| crystal | system | theory | remark | result |
|---|---|---|---|---|
| amorphous InGaZnO4 of low density (5.24 g/cm³) | Ga atom (bonded to 4 O; 3.73 Å from the defect) at interstitial H (charge +1; as a hydroxyl; nearest metals Zn at 2.5 Å, In at 2.7 Å, Ga at 3.2 Å, Ga at 3.4 Å and Zn at 3.5 Å) | LAK on r²SCAN geometries | such values missed their lab check; a learned potential made the glass | gallium-71 quadrupolar coupling C_Q -13.0 MHz |
| amorphous multicomponent oxide with In, Ga and Zn cations in a mole ratio of 1:3:2 | Ga atom (bonded to 4 O; 3.96 Å from the defect) at interstitial H (charge -1; as a hydroxyl; nearest metals Ga at 2.3 Å, Zn at 2.6 Å, Ga at 2.7 Å, Zn at 2.9 Å and Zn at 3.3 Å) | r2SCAN meta-GGA | such values missed their lab check; a learned potential made the glass; metals trap two of the electrons, and in HSE06 such forms are almost never as stable as charge +1 | gallium-71 quadrupolar coupling C_Q 17.4 MHz; EFG asymmetry parameter η 0.68 |